Computed values

Formula; System; Functional; Remark; Reaction energy for uptake of the ligand [eV]
fluorinated bixbyite Y2O3(111), with 3.1 F per nm²; reaction Y* + F* + CH3OH(g) → Y(OCH3)* + HF(g) at a top Y atom (originally bonded to 3 O and 3 F), 1.94 nm² cell; rev-vdW-DF2//r²SCAN+rVV10; not checked against measurements; 0.51
CuCl(110); reaction Cu* + Cl* + HBr(g) → CuBr* + HCl(g) at a top Cu atom (originally bonded to 3 Cl), 1.60 nm² cell; HSE06-D3(BJ)//r²SCAN+rVV10; "not checked against measurements; the whole slab distorted, so it may not be the real surface"; -0.29
fluorinated rutile SnO2(110), with 9.3 F per nm²; reaction Sn* + F* + C2H6(g) → Sn(C2H5)* + HF(g) at a top Sn atom (originally bonded to 5 O and 1 F), 1.29 nm² cell; r²SCAN+rVV10; "not checked against measurements; a state may be metastable; sensitive to the slab's thickness"; 0.46
fluorine-terminated m-ZrO2(-111) with a F surface density of 18.0 nm⁻²; "reaction Zr(C2H5)* + F* + Zn(C2H5)2(g) → Zr(C2H5)2* + ZnF(C2H5)(g) at a top Zr atom (originally bonded to 6 F; already out on the surface, 6.4 Å from its lattice site), surface: rebuilt, cell area: 1.33 nm²"; ωB97M-V//r²SCAN+rVV10; "not checked against measurements; includes a rearrangement of the surface; the surface has many rebuilt forms, and lower ones may exist; the surface is metastable, as it has a lower form"; 1.33